{"formula": "orthorhombic Sc36CP12S24", "sg": "Pmm2, orthorhombic", "case": "nonmagnetic calculation", "xc": "r2SCAN", "density [g/cm³]": 3.49, "cohesive energy [eV/atom]": 5.56, "states at Fermi level [per eV per atom]": 0.41}
{"formula": "monoclinic Na4AlTiSi2O12P", "sg": "Cc, monoclinic", "xc": "r2SCAN", "density [g/cm³]": 3.12, "energy above competing phases [meV/atom]": 37, "cohesive energy [eV/atom]": 5.61}
{"formula": "rhombohedral Ag3NSeO3", "sg": "R3c, rhombohedral", "xc": "r2SCAN", "density [g/cm³]": 6.46, "energy above competing phases [meV/atom]": 327, "cohesive energy [eV/atom]": 3.15}
{"formula": "trigonal VZn35O36", "sg": "P3m1, trigonal", "xc": "r2SCAN", "density [g/cm³]": 5.66, "energy above competing phases [meV/atom]": 13, "cohesive energy [eV/atom]": 3.85, "states at Fermi level [per eV per atom]": 0.03}
{"formula": "ZrNiAu", "sg": "Pnma", "xc": "r2SCAN", "density [g/cm³]": 11.59, "energy above competing phases [meV/atom]": 62, "cohesive energy [eV/atom]": 5.09, "states at Fermi level [per eV per atom]": 0.57}
{"formula": "cubic trizinc dinitride", "sg": "Ia-3, cubic", "measured": "density 6.222 g/cm³ (cubic)", "xc": "r²SCAN+rVV10", "density [g/cm³]": 6.55, "energy above competing phases [meV/atom]": -50, "cohesive energy [eV/atom]": 3.00}
{"formula": "gamma-CuTi-type AgTi", "xc": "r2SCAN", "density [g/cm³]": 7.55, "energy above competing phases [meV/atom]": -11, "cohesive energy [eV/atom]": 3.83, "states at Fermi level [per eV per atom]": 0.33}
{"formula": "orthorhombic In3AsTe2", "sg": "Immm, orthorhombic", "xc": "r2SCAN", "density [g/cm³]": 6.78, "cohesive energy [eV/atom]": 2.76, "states at Fermi level [per eV per atom]": 0.28}